First-principles data

r2SCAN predicts that Ge impurity in TiSi₂ (Cmcm) (rich limits set by the pure elements or spontaneous vacancies, ignoring other compounds) (remark: this method missed its lab check) has an equilibrium activation energy for diffusion by the Si vacancy mechanism, relative to its most stable site (Ti-rich limit) of 0.86 eV and an equilibrium activation energy for diffusion by the Si vacancy mechanism, relative to its most stable site (Si-rich limit) of 1.57 eV.